formula & symmetry & system & theory & remark & ²⁹Si A-tensor principal component of least magnitude [MHz] & ²⁹Si principal hyperfine coupling constant (intermediate in magnitude) [MHz] & largest-magnitude principal component of A(²⁹Si) [MHz] \\
\hline
4H-carborundum & P6$_{3}$mc & (Ti$_\text{Si}$–Cl$_\text{C}$) defect complex, 4H polytype, charge -1, spin 1, on the quasi-cubic site of C and the quasi-cubic site of Si, about Cs symmetry, nucleus: Si with 3 C at 1.82 to 1.84 Å and 1 Cl at 2.22 Å, 3.8 Å from the atom with the most spin, mean of 2 alike & HSE & the isotropic part lacks core polarization & -14.8 & -14.9 & -19.6 \\
diamond cubic elemental silicon & - & (S$_\text{Si}$–Ge$_\text{Si}$) defect complex, charge +1, spin 1/2, about C3v symmetry, nucleus: Si with 3 Si at 2.35 Å and 1 Ge at 2.36 Å, 2.36 Å from the atom with the most spin, mean of 3 alike & HSE & the isotropic part lacks core polarization & 10.9 & 11.8 & 12.7 \\
α-quartz silicon(IV) oxide & - & (Mg$_\text{Si}$–Ga$_\text{Si}$) defect complex, charge 0, spin 1/2, about C1 symmetry, nucleus: Si with 4 O at 1.56 to 1.64 Å, 3.96 Å from the atom with the most spin & HSE & the isotropic part lacks core polarization & 0.03 & 0.13 & -0.66 \\
β-trisilicon tetranitride & - & (P$_\text{Si}$–Hf$_\text{Si}$) defect complex, charge 0, spin 1/2, about C1 symmetry, nucleus: Si with 4 N at 1.66 to 1.74 Å, 3.05 Å from the atom with the most spin & HSE & this charge is never the stable one; the isotropic part lacks core polarization & -38.7 & -38.8 & -45.5 \\
HfSiO4 & I41/amd & vanadium (V, which isn't a vacancy) on Hf's site, charge 0, spin 1/2, about D2d symmetry, nucleus: Si with 4 O at 1.63 Å, 3.55 Å from the atom with the most spin, mean of 4 alike & HSE & the isotropic part lacks core polarization & 1.11 & 1.29 & 1.79 \\